{"compound": "GePbO2", "space_group": "P4mm, no. 99", "system": "at 3 GPa", "method": "PBEsol", "ρ [g/cc]": 8.632, "mean nearest-neighbour distance [angstrom]": 2.112, "mean distance d_avg of the 4 nearest atoms from the Ge site [angstrom]": 2.038}